DFT results

1. α-cristobalite SiO2(101) with 4.9 single silanols per nm², reaction O-SiMe2(NMe2)* → O-SiHMe2* + MeN=CH2 (β-hydride elimination; following O-H* + SiMe2(NMe2)2 → O-SiMe2(NMe2)* + HNMe2; the grafted Si is bonded to one O of the surface), 1.63 nm² cell: transition-state theory on HSE06-D3(BJ)//r²SCAN+rVV10 (remark: not checked against measurements) log k (base 10, s⁻¹), 100 °C -34.3, log k (base 10, s⁻¹), 200 °C -24.1, log k (base 10, s⁻¹), 300 °C -17.5, log k (base 10, s⁻¹), 400 °C -12.8
2. otherwise clean Si(001)-2×1, reaction SiH2Cl* → SiH2* + Cl* (decomposition of an adsorbed fragment; the group's Cl moves to a surface Si atom that is three or more bonds from its site, and its Si atom bonds to a surface Si atom that is two bonds from its site) at the two atoms of one dimer (Ge-SiH2Cl and Ge-Cl), 2.36 nm² cell: transition-state theory on r²SCAN+rVV10 (remark: this method missed its lab check on barriers; a state with two lone dangling bonds may have a lower, spin-polarized form) log k (base 10, s⁻¹), 400 °C 7.3, log k (base 10, s⁻¹), 600 °C 8.3, log k (base 10, s⁻¹), 800 °C 9.0, log k (base 10, s⁻¹), 1000 °C 9.4
3. otherwise adsorbate-free Si(001)-(2×1), reaction SbH* → Sb* + H* (decomposition of an adsorbed fragment; the group's H moves to a surface Si atom that is two bonds from its site) bridging the two atoms of one dimer (Si and Si), surface supercell of 2.36 nm²: transition-state theory on r²SCAN+rVV10 (remark: this method missed its lab check on barriers) log k (base 10, s⁻¹), 400 °C 10.1, log k (base 10, s⁻¹), 600 °C 10.7, log k (base 10, s⁻¹), 800 °C 11.1, log k (base 10, s⁻¹), 1000 °C 11.4